Simulation summary

Crystal & System & Method & Remark & Average O 1s XPS binding-energy shift (initial-state approximation, referenced to the same atoms without the defect) [eV] \\
\hline
InGaZnO₄ (amorphous) & 12 non-hydroxyl O atoms (those within 4 Å of the defect) at interstitial H (charge +1; as a hydroxyl; nearest metals Ga at 2.5 Å, Zn at 2.6 Å, Zn at 2.7 Å, In at 2.7 Å and Zn at 3.1 Å) & r²SCAN & not checked against measurements; a learned potential made the glass; without the cell's charged background, about 0.2 eV higher per unit of positive charge & 0.12 \\